BiInTlH in P3m1; rev-vdW-DF2; ΔH<sub>f</sub>: 0.12 eV atom⁻¹
PbGeSi<sub>4</sub>N<sub>8</sub> in I-4; rSCAN; ΔH<sub>f</sub>: -0.61 eV atom⁻¹
C<sub>5</sub>H<sub>5</sub>N<sub>3</sub>Te in P-1; rVV10; ΔH<sub>f</sub>: 0.05 eV atom⁻¹
rhombohedral Bi4H4In4KRb3 in No. 160; mBEEF (remark: doubtful: it includes the strain energy of another functional's geometry); ΔH<sub>f</sub>: -0.30 eV atom⁻¹
Hg<sub>2</sub>Mg<sub>2</sub>S<sub>3</sub>Se in R3m; SCAN+rVV10 (remark: doubtful: it includes the strain energy of another functional's geometry); ΔH<sub>f</sub>: -0.88 eV atom⁻¹
W3AgO8 in C2/m; DFT-PBEsol; ΔH<sub>f</sub>: -1.71 eV atom⁻¹
Ga<sub>4</sub>Ti<sub>3</sub> in Immm; DFT-r2SCAN; ΔH<sub>f</sub>: -0.45 eV atom⁻¹
TiTaBa<sub>2</sub>O<sub>6</sub> in P4/mmm; DFT-PBEsol; ΔH<sub>f</sub>: -3.15 eV atom⁻¹
TaNbB4 in Cmmm; r2SCAN+SOC; ΔH<sub>f</sub>: -0.72 eV atom⁻¹
cesium tetrafluoroarsenite in C2; DFT-HSE06; ΔH<sub>f</sub>: -2.50 eV atom⁻¹
SnSi<sub>6</sub>C<sub>2</sub>Ge<sub>5</sub> in R3m; DFT-r2SCAN; ΔH<sub>f</sub>: 0.26 eV atom⁻¹
PtNiNb in Pma2; TPSS (remark: doubtful: it includes the strain energy of another functional's geometry); ΔH<sub>f</sub>: -0.29 eV atom⁻¹
Rh<sub>5</sub>IrTi<sub>2</sub> in I4/mmm; DFT (LDA) (remark: doubtful: it includes the strain energy of another functional's geometry); ΔH<sub>f</sub>: -0.66 eV atom⁻¹
Ni<sub>3</sub>CoFe<sub>2</sub> in P2/m; PET-OMat-S (machine-learned potential); ΔH<sub>f</sub>: -0.05 eV atom⁻¹
Pb<sub>7</sub>Nb<sub>10</sub> in P-31m; DFT-PBEsol; ΔH<sub>f</sub>: 0.26 eV atom⁻¹
Ni<sub>5</sub>Co in C2/m; DFT-PBEsol; ΔH<sub>f</sub>: 0.00 eV atom⁻¹
Ga<sub>3</sub>In<sub>5</sub>Se<sub>8</sub> in P3m1; rev-vdW-DF2; ΔH<sub>f</sub>: -0.49 eV atom⁻¹
AuCuBi2O2Se2 in P-4m2; WC (remark: doubtful: it includes the strain energy of another functional's geometry); ΔH<sub>f</sub>: -0.60 eV atom⁻¹
Co<sub>4</sub>Ta<sub>3</sub>Ge<sub>4</sub> in Immm; DFT-HSE06; ΔH<sub>f</sub>: -0.14 eV atom⁻¹
Mo<sub>2</sub>TiZrSi<sub>2</sub> in Pmn2<sub>1</sub>; DFT-PBEsol; ΔH<sub>f</sub>: -0.71 eV atom⁻¹
SnMg<sub>2</sub>SrGe in I4mm; DFT-r2SCAN; ΔH<sub>f</sub>: -0.51 eV atom⁻¹
C6H8Br2N2Ni in P2/c; rVV10; ΔH<sub>f</sub>: -0.25 eV atom⁻¹
anatase titanium(IV) oxide in I4<sub>1</sub>/amd; rMS-RPBEl (remark: doubtful: it includes the strain energy of another functional's geometry); ΔH<sub>f</sub>: -2.93 eV atom⁻¹ [measured: formation enthalpy = -939.7 kJ/mol, or -3.246 eV/atom (anatase, 298 K)]
InGaAs2 in P3m1; DFT-PBEsol; ΔH<sub>f</sub>: -0.22 eV atom⁻¹
Al<sub>3</sub>Te<sub>2</sub> in R-3m; MACE-MPA-0 (machine-learned potential); ΔH<sub>f</sub>: -0.09 eV atom⁻¹
SnHfSe<sub>2</sub>Te<sub>2</sub> in Cm; r2SCAN+D3(BJ); ΔH<sub>f</sub>: -0.74 eV atom⁻¹
AlGeTe3 in P-31m; r2SCAN+D3(BJ); ΔH<sub>f</sub>: -0.29 eV atom⁻¹
Ag<sub>3</sub>Ba<sub>2</sub>Se<sub>2</sub>Te<sub>2</sub> in I4/mmm; vdW-DF-cx; ΔH<sub>f</sub>: -0.78 eV atom⁻¹
K2BrI in P4/mmm; DFT-PBEsol; ΔH<sub>f</sub>: -1.74 eV atom⁻¹
PbZnGe<sub>4</sub>N<sub>2</sub> in P-6m2; optB88-vdW; ΔH<sub>f</sub>: 0.30 eV atom⁻¹
Au<sub>3</sub>NaGeTe<sub>4</sub> in P-43m; DFT-PBEsol; ΔH<sub>f</sub>: 0.03 eV atom⁻¹
Mo2Cr3 in I4/mmm; DFT-PBEsol; ΔH<sub>f</sub>: 0.08 eV atom⁻¹